Simulation summary

Octylphosphonic acid adsorbed on bare Ru(0001) (1.57 nm² cell, gas at 10 Pa) was studied in transition-state theory on optB88-vdW//r2SCAN+rVV10 (remark: not checked against measurements; crowded by its periodic images), where its common logarithm of the fraction of sites occupied by the intact molecule at equilibrium at 250 °C, disregarding reactions equals 0.0.
one N atom replacing one O atom in amorphous In-Ga-Zn oxide (In:Ga:Zn atomic ratio 2:1:2) (at an O site with original bond lengths of 1.82 and 1.85 Å (Ga–O) and 1.98 Å (Zn–O), EF at the CBM, relative to ½N₂ and ½O₂) was studied in r²SCAN (remark: a learned potential made the glass; not checked against measurements, and a related check on crystals missed; a single hole may be bound too weakly; one site in one model), where its E^f (q = 0) equals 4.51 eV.
Within r²SCAN, w-AlN:Er with Er at 8.33% of cation sites (cell relaxed to zero stress, single Al₄₄Er₄N₄₈ SQS, all units switched together via the layered hexagonal phase) (remark: the same calculation in r2SCAN+rVV10 missed its lab check; real films switch at far lower fields) is found to have an intrinsic Ec from the steepest slope of the path (forward) of 29.8 MV/cm and an intrinsic coercive field from the maximum slope of the switching path, backward of 29.2 MV/cm.
Within r2SCAN-D4/SMD//B3LYP-D4, aqueous-phase Si-N cleavage by HF + H₃PO₄ in SiF₃-N(SiH₃)₂ (SiN cluster model) (with 3 extra water molecules treated explicitly, 1 mol L⁻¹ preassembled etchant, via an associative pathway) (remark: this method missed its lab check; the change with temperature is unreliable; ωB97M-V's Si-N barriers are far below those from measured etch rates) is found to have a log10(k_Eyring/s⁻¹) per bond at 80 °C with 1 mol/L pre-associated etchant of 6.0 and a log10(k_Eyring/s⁻¹) per bond at 160 °C with 1 mol/L pre-associated etchant of 6.1.
Within LAK on r2SCAN geometries, an O atom (bonded to 2 In and 2 Ga; to 1 In and 2 Ga without the defect; 2.77 Å from the defect) at interstitial H (charge -1; as H on metal; nearest metals Ga at 1.7 Å, Zn at 1.8 Å, Zn at 2.1 Å, Zn at 3.3 Å and Ga at 3.7 Å) in low-density amorphous InGaZnO₄ (5.53 g/cm³) (remark: such values missed their lab check; a learned potential made the glass; usually not the lowest form at this charge; includes a lasting rearrangement of the glass; the sign means little, as η is near 1) is found to have a ¹⁷O quadrupolar coupling constant C_Q of -2.70 MHz.
Within transition-state theory on RPBE//r2SCAN+rVV10, the etch step (*O)2Si(OH)2 + HF(g) → (*O)2SiF(OH) + H2O(g) (HF replacing OH) on α-quartz SiO2(0001) with 9.7 geminal silanols per nm² (1.44 nm² cell) (remark: r2SCAN+rVV10 missed its lab check on barriers) is found to have a log10 of the reaction rate per free site (s⁻¹) from the gas at 1 Torr and 25 °C of -13.3, a log10 of the reaction rate per free site (s⁻¹) from the gas at 1 Torr and 250 °C of -6.7, a log10 of the reaction rate per free site (s⁻¹) from the gas at 1 Torr and 600 °C of -3.1, a log10 k (k in s⁻¹) at 25 °C, starting from the adsorbed state of -7.4 and a log10 k (k in s⁻¹) at 250 °C, starting from the adsorbed state of 1.0.
The F interstitial (Fᵢ) in monoclinic hafnium(IV) oxide (P2₁/c, monoclinic) (total magnetic moment 2 μB for q = +1 and 1 μB for q = 0, metastable configuration at q = 0) was studied in DD-r2SCAN (remark: the same atoms are lower as another defect; such values missed their lab check), where its Eem for electron capture at q = +1 (vertical, if radiative) equals 3.86 eV.
A surface N atom (bonded to 2 Si, and to Hf of the adsorbate; 1.4 Å below the adsorbate-free surface's top heavy atom) beside the adsorbed product of the step N-HfCl3* + N2H4 → N-HfCl2(NHNH2)* + HCl (earlier: HfCl4 binds at N-H and loses Cl as HCl) on β-Si₃N₄ (0001) facet functionalized with NH₂ at 6.0/nm² and NH at 6.0/nm² (adsorbed at an areal density of 0.67/nm²) was studied in PBEsol ΔSCF on r2SCAN+rVV10 geometries (remark: its lab check passed, but had no case like this; the product may have lower forms), where its N 1s BE (vs. E_vac of the adsorbate-free surface, one-point calibration to experiment) equals 399.98 eV and its ΔEB(N 1s) relative to the substrate line equals -0.57 eV.
polar orthorhombic Hf₀.₅Zr₀.₅O₂ (space group 29) with cation-site Zn at 6.25% and compensating O vacancies on 3.12% of the O sublattice (unstressed, disorder represented by a single Hf₁₅Zr₁₅Zn₂O₆₂ quasirandom cell) was studied in r2SCAN+rVV10, where its Born effective charge Z* of Zn (average) equals 2.43 e, its Born effective charge Z* of Hf (average) equals 5.19 e, its Born effective charge Z* of Zr (average) equals 5.30 e and its Born effective charge Z* of O (average) equals -2.61 e.
The band of the antisymmetric C-H stretch of CH3 bonded to Si (18 modes per cell) on Si(111)–CH₃ at 100% coverage of the Si atop sites (in-plane cell area of 1.2 nm²) was studied in GGA-PBEsol, where its mean bond distance of the stretching bonds equals 1.103 Å.
Al(CH3CH(CH2)CH3)(hfac) adsorbed on Al-terminated θ-CuAl2(001) (hfac: hexafluoroacetylacetonate) was studied in rev-vdW-DF2, where its shortest Al_ads–Al_surf distance equals 2.67 Å, its shortest interfacial O–Al bond, adsorbate O to surface Al equals 1.90 Å, its shortest interfacial C–Al bond, adsorbate C to surface Al equals 2.23 Å, its r(Al–C) within the adsorbate equals 1.97 Å, its longest C-C bond length in the adsorbate equals 1.54 Å and its d_max(Al-O) within the adsorbate equals 1.89 Å.
An N atom (bonded to H and 2 Si, and to Zr of the surface; donating an H bond to O) of intact adsorbed SiMe3(NHSiMe3) on clean monoclinic ZrO₂(1̄11) surface (adsorbed at an areal density of 0.75/nm²) was studied in r2SCAN on r2SCAN+rVV10 geometries (remark: at best metastable, as a reacted form is lower), where its initial-state Bader charge of N (no core hole) equals -1.97 e, its Bader charge of N with the core hole (hole charge included) equals -1.58 e and its Bader electrons gained by the adsorbate upon core-hole creation (overestimates the charge transfer) equals 0.15.
Within PBEsol ΔSCF on r2SCAN+rVV10 geometries, a surface Al atom (bonded to 5 O; 1.4 Å below the adsorbate-free surface's top heavy atom) beside the adsorbed product of the step O-MoCl4* + H2O → O-MoCl3(OH)* + HCl (earlier: MoCl5 binds at O-H and loses Cl as HCl) on hydroxylated α-Al2O3(0001), with 15.3 bridging OH per nm² (coverage 0.73 per nm²) (remark: its lab check passed, but had no case like this; its calibration, in a metal, may not carry over; the product may have lower forms) is found to have an Al 2p3/2 BE (vs. E_vac of the adsorbate-free surface, one-point calibration to experiment) of 77.66 eV.
Within rev-vdW-DF2, H adatom on the Rh(111) surface with an initial CH₃ areal density of 7.9 nm⁻² (in-plane cell area 1.01 nm²) (remark: the search may have missed a lower arrangement of the layer) is found to have a shortest interfacial H–Rh bond, adsorbate H to surface Rh of 1.79 Å.
the CH₃N* → CH₃* + N* step on the Si-terminated RhSi(011) slab (MnP prototype, axes b < a < c) was studied in r2SCAN+rVV10//rev-vdW-DF2 (remark: the same calculation in rev-vdW-DF2 missed its lab check), where its ETS − EIS, with the adsorbed reactant as initial state equals 2.21 eV.
Within ωB97M-V//ωB97X-D3(BJ), removal of one neutral chlorine atom from gaseous AlCl₂(NH₂)⁻ to leave AlCl(NH₂)⁻ (remark: not checked against measurements) is found to have a dissociation energy (T = 0 K) of 3.89 eV.
Within LAK on r2SCAN geometries, an O atom (bonded to 2 Ga and 1 Zn; 3.99 Å from the defect) at an O vacancy (charge 0; the missing O was bonded to 2 In and 2 Ga; nearest metals In at 1.9 Å, Ga at 2.2 Å, In at 2.3 Å, Ga at 2.4 Å and In at 2.9 Å) in amorphous In-Ga-Zn oxide (In:Ga:Zn = 3:2:1) (remark: such values missed their lab check; a learned potential made the glass; the sign means little, as η is near 1) is found to have a ¹⁷O quadrupolar coupling constant C_Q of -3.88 MHz.
A substitutional B impurity (B_C) in carbon (C) (Fd3̄m, cubic) (neutral charge state with 1 unpaired electron) was studied in HSE06 (partly with r2SCAN force constants) + T-matrix and Boltzmann transport (remark: the same calculation in r2SCAN missed its lab check; leaves out scattering by the defect's spin or reorientation; the change in the bonds probably reaches beyond the atoms calculated; rough, as its electronic state depends on the k-points; the force constants are rough), where its defect concentration nd that lowers κL by 10% at 300 K equals 8.2e+18 per cm³ and its defect concentration nd that lowers κL by 50% at 300 K equals 1.2e+20 per cm³.
Within r2SCAN+rVV10, w-AlN:Gd with Gd at 8.33% of cation sites ((0001) epitaxial film, biaxial strain of +1%, alloy modelled by one Al₄₄Gd₄N₄₈ SQS, spatially uniform P reversal passing through hexagonal BN-like layers) (remark: this method missed its lab check; real films switch at far lower fields) is found to have an intrinsic Ec from the steepest slope of the path (forward) of 31.7 MV/cm and an intrinsic coercive field from the maximum slope of the switching path, backward of 31.5 MV/cm.
Within HSE06 (partly with r2SCAN force constants) + T-matrix and Boltzmann transport, a substitutional P impurity at the Al site (P_Al) in aluminium nitride (AlN) (neutral defects, 1 × 10²⁰ cm⁻³, directionally averaged) (remark: the same calculation in r2SCAN missed its lab check) is found to have a loss of lattice thermal conductivity (LTC) at 300 K of 59 % and a defect-induced thermal resistivity at 300 K of 4.3 m K/kW.
Within PBE0-D3(BJ), gaseous SnMe3(NiPr2) is found to have a Sn-C bond distance, center to ligand of 2.153 Å, a Sn-N bond distance, center to ligand of 2.041 Å, an intrinsic atomic orbital charge on the central Sn of 1.25 e and a Bader charge of the central Sn atom of 1.75 e.
A substitutional B impurity at the Se site (B_Se) in 2H-molybdenum(IV) selenide was studied in DD-RSH-CAM, where its highest stable charge state equals 0.00 e and its lower end of the stable charge-state range equals -1 e.
Within r2SCAN+rVV10, antipolar orthorhombic ZrO₂ (space group Pbca) in which niobium substitutes for 12.5% of the cations and nitrogen for 6.25% of the anions (unstressed, disorder represented by a single Zr₂₈Nb₄O₆₀N₄ quasirandom cell) is found to have a volume per cation site of 33.34 Å³.
Within ωB97M-V//ωB97X-D3(BJ), the gas-phase dissociative electron attachment e⁻ + InEt3 → InEt2 + C2H5⁻ (remark: not checked against measurements) is found to have a thermochemical onset at 0 K of 2.71 eV.